* MAX-phase Hf$_2$SnN: r2SCAN electrical resistivity at 300 K 18.1 μΩ cm
* MoSn$_2$ (space group I4/mcm): PBEsol electrical resistivity at 300 K 22.9 μΩ cm
* RbCd$_5$ (space group P6/mmm), in the unit cell of RbAu$_5$: PBEsol electrical resistivity at 300 K 19.6 μΩ cm
* YScCuNi (space group F-43m): PBEsol electrical resistivity at 300 K 25.7 μΩ cm
* HfZr3C2N2 (space group Pmmm): r2SCAN electrical resistivity at 300 K 14.7 μΩ cm
* Ir$_3$Zn (space group P4/mmm): r2SCAN electrical resistivity at 300 K 8.5 μΩ cm
* HfAuZn$_2$ (space group F$\bar{4}$3m), in the unit cell of HfPdZn$_2$: PBEsol electrical resistivity at 300 K 25.3 μΩ cm
* hexagonal Pd2Ge (space group P-62m): PBEsol electrical resistivity at 300 K 16.5 μΩ cm
* alpha-Zr (space group P63/mmc): PBEsol electrical resistivity at 300 K 50.3 μΩ cm; vs observed: resistivity 42.4 μΩ cm (295 K)
* CaCuZn (space group Imma): r2SCAN electrical resistivity at 300 K 16.8 μΩ cm
* HfPdZn$_4$ (space group P6/mmm): r2SCAN electrical resistivity at 300 K 18.0 μΩ cm
* TiNbCAs (space group P$\bar{6}$m2): PBEsol electrical resistivity at 300 K 35.5 μΩ cm
* Y$_3$GaN (space group Pm$\bar{3}$m), +0.8% [001] uniaxial strain: r2SCAN electrical resistivity at 300 K 27.6 μΩ cm
* BaCaZn$_2$Ga$_2$ (space group P$\bar{3}$m1): r2SCAN electrical resistivity at 300 K 35.5 μΩ cm
* HfMgAl$_2$ (space group P4/mmm): r2SCAN electrical resistivity at 300 K 7.4 μΩ cm
* Ta$_2$W$_3$V$_4$ (space group P$\bar{3}$m1): PBEsol electrical resistivity at 300 K 13.6 μΩ cm
* TiRhCu2 (space group I4/mmm): r2SCAN electrical resistivity at 300 K 19.5 μΩ cm
* ZrWSi (space group P$\bar{6}$2m): r2SCAN (remark: doubtful) electrical resistivity at 300 K 151.8 μΩ cm
* Nb$_2$CSb MAX phase (space group P6$_3$/mmc): PBEsol electrical resistivity at 300 K 32.2 μΩ cm
* SrCaAuGa (space group R3m): r2SCAN electrical resistivity at 300 K 30.8 μΩ cm
* Au3Ag2Sn (space group R32): PBEsol electrical resistivity at 300 K 14.0 μΩ cm
* Au2B (space group P63/mmc), on the lattice of Pt2B: r2SCAN electrical resistivity at 300 K 9.9 μΩ cm
* Rh (space group P6$_3$/mmc): r2SCAN electrical resistivity at 300 K 8.0 μΩ cm; vs observed: Rh (Fm-3m): resistivity 4.5 μΩ cm (electrical conductivity)
* Sr$_2$Pd$_3$Ge (space group R$\bar{3}$m): PBEsol electrical resistivity at 300 K 22.5 μΩ cm